Calculated properties

Formula & System & Functional & Remark & Mean tilt angle θ of the tails relative to the surface normal [°] \\
\hline
Ti(0001) (clean surface) & ordered monolayer of the thiol C4H10S (R-SH → RS* + ½ H2, R = butyl), Γ = 5.39 molecules nm⁻², 2/cell & rev-vdW-DF2 & this kind of calculation missed its lab check; r2SCAN+rVV10's magnetism here may be an artefact; such tilts were far too large; without spin, though the layer may be magnetic & 30 \\
bare Co(0001) & ordered monolayer of the carboxylic acid C11H5F17O2 (R-COOH → RCOO* + ½ H2, R = 1H,1H,2H,2H-perfluorodecyl), 3.81 molecules per nm², 2 per cell & rev-vdW-DF2 & this kind of calculation missed its lab check; such tilts were far too large & 28 \\
bare (10-10) surface of GaN & ordered monolayer of the sulfonic acid C4H10O3S (R-SO3H → RSO3* + H*, R = butyl, H* on a surface anion), Γ = 2.43 molecules nm⁻², 2/cell & rev-vdW-DF2 & this kind of calculation missed its lab check; such tilts were far too large & 66.5 \\
bare Pt(111) & ordered monolayer of the carboxylic acid C7HF5O2 (R-COOH → RCOO* + ½ H2, R = pentafluorophenyl), 3.75 molecules per nm², 2 per cell & rev-vdW-DF2 & this kind of calculation missed its lab check; such tilts were far too large & 5 \\
bare (10-10) surface of AlN & ordered monolayer of the thiol C7H8S (R-SH → RS* + H*, R = benzyl, H* on a surface anion), Γ = 4.32 molecules nm⁻², 2/cell & rev-vdW-DF2 & this kind of calculation missed its lab check; such tilts were far too large & 18 \\
Ir(111) (clean surface) & ordered monolayer of the carboxylic acid C12H22O2 (R-COOH → RCOO* + ½ H2, R = undec-10-enyl), Γ = 4.49 molecules nm⁻², 2/cell & rev-vdW-DF2 & this kind of calculation missed its lab check; such tilts were far too large & 40.5 \\
uncoated rutile-phase SnO2(110) & ordered monolayer of the phosphonic acid C8H19O3P (R-PO(OH)2 → RPO3H* + H*, R = octyl, H* on a surface anion), Γ = 3.11 molecules nm⁻², 2/cell & rev-vdW-DF2 & this kind of calculation missed its lab check; sensitive to the slab's thickness; such tilts were far too large; a proton has passed between the heads, so the equation gives their average form & 57 \\
adsorbate-free hexagonal-phase La2O3(0001) & ordered monolayer of the sulfonic acid C12H26O3S (R-SO3H → RSO3* + H*, R = dodecyl, H* on a surface anion), Γ = 3.74 molecules nm⁻², 2/cell & rev-vdW-DF2 & this kind of calculation missed its lab check; such tilts were far too large; includes a rearrangement of the surface & 49 \\
adsorbate-free β-phase Ga2O3(010) & ordered monolayer of the alcohol C10H5F17O (R-OH → RO* + H*, R = 1H,1H,2H,2H-perfluorodecyl, H* on a surface anion), Γ = 2.91 molecules nm⁻², 2/cell & rev-vdW-DF2 & this kind of calculation missed its lab check; such tilts were far too large & 42 \\
Ag(111) (clean surface) & ordered monolayer of the phosphonic acid C6H2F5O3P (R-PO(OH)2 → RPO3H* + ½ H2, R = pentafluorophenyl), Γ = 3.47 molecules nm⁻², 2/cell & rev-vdW-DF2 & this kind of calculation missed its lab check; such tilts were far too large & 40.5 \\
bare (100) surface of TiN & ordered monolayer of the carboxylic acid C12H25NO2 (R-COOH → RCOO* + ½ H2, R = 11-aminoundecyl), Γ = 3.2 molecules nm⁻², 2/cell & rev-vdW-DF2 & this kind of calculation missed its lab check; such tilts were far too large & 55.5 \\
Au(111) (clean surface) & ordered monolayer of the carboxylic acid C13H10O2 (R-COOH → RCOO* + ½ H2, R = biphenyl-4-yl), Γ = 3.92 molecules nm⁻², 2/cell & rev-vdW-DF2 & this kind of calculation missed its lab check; such tilts were far too large; without the herringbone reconstruction & 17 \\
Cu(100) (clean surface) & ordered monolayer of the thiol C7H8S (R-SH → RS* + ½ H2, R = benzyl), Γ = 4.51 molecules nm⁻², 2/cell & rev-vdW-DF2 & this kind of calculation missed its lab check; without the metal adatoms that real thiolates bind; such tilts were far too large & 40.5 \\
bare Nb(110) & ordered monolayer of the carboxylic acid C7H6O2 (R-COOH → RCOO* + ½ H2, R = phenyl), 3.72 molecules per nm², 2 per cell & rev-vdW-DF2 & this kind of calculation missed its lab check; such tilts were far too large; a carboxylate has bent over, and binds through its carbon too & 35 \\
bare NiAl(110) & ordered monolayer of the carboxylic acid C12H25NO2 (R-COOH → RCOO* + ½ H2, R = 11-aminoundecyl), 3.46 molecules per nm², 2 per cell & rev-vdW-DF2 & this kind of calculation missed its lab check; such tilts were far too large & 50.5 \\
bare (110) surface of RuAl & ordered monolayer of the phosphonic acid C18H39O3P (R-PO(OH)2 → RPO3H* + ½ H2, R = octadecyl), Γ = 3.19 molecules nm⁻², 2/cell & rev-vdW-DF2 & this kind of calculation missed its lab check; r2SCAN+rVV10's magnetism here may be an artefact; such tilts were far too large & 57 \\
uncoated rutile-phase GeO2(110) & ordered monolayer of the phosphonic acid C12H27O3P (R-PO(OH)2 → RPO3H* + H*, R = dodecyl, H* on a surface anion), Γ = 4.2 molecules nm⁻², 3/cell & rev-vdW-DF2 & this kind of calculation missed its lab check; sensitive to the slab's thickness; such tilts were far too large; not every molecule is bonded to the surface; a proton has passed between the heads, so the equation gives their average form & 39.7 \\